Calculated properties

bare α-Al2O3(0001), surface Al atom (bonded to 6 O; 0.7 Å below the adsorbate-free surface's top heavy atom) beside reacted GeCl4 (split into Cl3Ge (on Al and O) and Cl (on Al)), coverage 0.73 per nm² / r²SCAN ΔSCF on r²SCAN+rVV10 geometries (remark: its lab check passed, but had no case like this; its calibration, in a metal, may not carry over; other products may be lower) / E_B(Al 2p3/2) (adsorbate-free surface E_vac = 0, calibrated to one experimental line) 78.76 eV